DFT results

PET-OMat-S (machine-learned potential) predicts that the (110) surface of TaC (space group F-43m) (6.8 Å film) has a surface energy of 2.0 J m⁻². Experimentally, TaC (phase not stated) has a mean surface energy of 1.29 J/m² (1373 K).

r²SCAN gives the (11-20) surface of PdTeSe (space group P3m1) (slab thickness = 9.8 Å) a surface energy of 0.6 J m⁻².

revPBE gives the (010) surface of TiVSi4 (space group Amm2) (slab thickness = 6.9 Å) a surface energy of 1.7 J m⁻².

r2SCAN+SOC predicts that the (100) surface of InPb4Te5 (space group I4/mmm) (slab thickness = 4.5 Å) (remark: doubtful: it includes the strain energy of another functional's geometry) has a surface energy of 0.2 J m⁻².

PBE gives the (001) surface of WMoC (space group P2_1/c) (slab thickness = 9.1 Å) a surface energy of 3.1 J m⁻².

LDA gives the (100) surface of NbP2 (space group C2/m) (slab thickness = 15.4 Å) (remark: doubtful: it includes the strain energy of another functional's geometry) a surface energy of 2.5 J m⁻².

r²SCAN gives the (100) surface of Ga5PAs2Sb2 (space group Imm2) (slab thickness = 8.3 Å) (remark: doubtful: it includes the strain energy of another functional's geometry) a surface energy of 0.6 J m⁻².

LDA predicts that the (100) surface of alpha-cristobalite SiO2 (space group P41212) (5.0 Å film) (remark: doubtful: it includes the strain energy of another functional's geometry) has a surface energy of 0.8 J m⁻². In experiments on SiO2 (phase not stated), the mean surface energy is 0.307 J/m² (silica).

PET-OMAD-S (machine-learned potential) predicts that the (101) surface of CuO (space group P4_2/mmc) (slab thickness = 7.6 Å) has a surface energy of 0.7 J m⁻².

LDA gives the (001) surface of cubic SnTe (slab thickness = 12.5 Å) (remark: doubtful: it includes the strain energy of another functional's geometry) a surface energy of 0.3 J m⁻².

PBE gives the (0001) surface of ordered Hf0.25Zr0.75 (space group P6_3/mmc) (slab thickness = 5.1 Å) a surface energy of 1.7 J m⁻².

PBEsol predicts that the (100) surface of D022 VPd3 (slab thickness = 5.7 Å) has a surface energy of 2.3 J m⁻².

PBEsol gives the (100) surface of FeCo2Pd2 (space group C2/m) (slab thickness = 10.9 Å) a surface energy of 2.3 J m⁻².

AM05 gives the (100) surface of Fe4Ni (space group C2/m) (slab thickness = 5.7 Å) (remark: doubtful: it includes the strain energy of another functional's geometry) a surface energy of 3.5 J m⁻².

LDA gives the (001) surface of Fe2CoNi (space group Cmcm) (slab thickness = 8.2 Å) (remark: doubtful: it includes the strain energy of another functional's geometry) a surface energy of 2.6 J m⁻².

PET-OMat-S (machine-learned potential) gives the (100) surface of HfNiGe2 (space group Pmn2_1) (slab thickness = 3.9 Å) a surface energy of 1.1 J m⁻².

PBEsol gives the (100) surface of LaTaO4 (space group I-4m2) (8.0 Å film) a surface energy of 0.5 J m⁻².

PBE gives the (110) surface of ScInN2 (space group P4/mmm) (11.4 Å film) (remark: doubtful: it includes the strain energy of another functional's geometry) a surface energy of 0.9 J m⁻².

r²SCAN gives the (100) surface of SrPd2P2 (space group I4/mmm) (slab thickness = 6.3 Å) a surface energy of 1.0 J m⁻².

rigid-ion Morse (force field) predicts that the (100) surface of ZrTiO4 (space group Pmma) (7.8 Å film) has a surface energy of 1.7 J m⁻².

PBE gives the (11-20) surface of CuPt-type In0.5Al0.5P (slab thickness = 8.0 Å) (remark: doubtful: it includes the strain energy of another functional's geometry) a surface energy of 0.7 J m⁻².

LDA predicts that the (110) surface of β-NiAl (slab thickness = 8.2 Å) (remark: doubtful: it includes the strain energy of another functional's geometry) has a surface energy of 2.1 J m⁻².

PBEsol predicts that the (010) surface of ordered Ta0.5Nb0.5Sb (space group Imm2) (slab thickness = 9.3 Å) has a surface energy of 2.0 J m⁻².

PBEsol predicts that the (010) surface of ordered MnP0.5As0.5 (space group Pmc2_1) (slab thickness = 17.7 Å) has a surface energy of 2.3 J m⁻².

MACE-MPA-0 (machine-learned potential) gives the (0001) surface of Ru3Ga (space group P6_3/mmc) (slab thickness = 6.5 Å) a surface energy of 2.0 J m⁻².

MACE-MPA-0 (machine-learned potential) predicts that the (10-10) surface of dhcp Pd (space group P6_3/mmc) (slab thickness = 9.5 Å) has a surface energy of 1.4 J m⁻². Measurements on Pd (fcc, Fm-3m) find a mean surface energy of 2.1 J/m².

PBEsol+D3(BJ) predicts that the (110) surface of Li2ClF (space group P4/mmm) (7.2 Å film) (remark: doubtful: the cells may differ in a second way, such as a distortion that only some of them made, so their differences needn't come from the stated change) has a surface energy of 0.2 J m⁻².

r²SCAN gives the (001) surface of Ru2Rh (space group C2/m) (slab thickness = 18.4 Å) a surface energy of 2.6 J m⁻².

MACE-MPA-0+D3(BJ) (machine-learned potential) predicts that the (11-20) surface of delafossite CuInO2 (space group R-3m) (8.4 Å film) has a surface energy of 1.1 J m⁻².

PET-OMat-S (machine-learned potential) predicts that the (110) surface of ordered K0.5Na0.5H (space group P4/mmm) (slab thickness = 7.7 Å) has a surface energy of 0.1 J m⁻².

PBE gives the (11-20) surface of MoP (space group P-6m2) (slab thickness = 8.1 Å) a surface energy of 2.4 J m⁻².

optB88-vdW gives the (10-10) surface of LiZrTa (space group P63/mmc) (16.5 Å film) (remark: doubtful: it includes the strain energy of another functional's geometry) a surface energy of 1.5 J m⁻².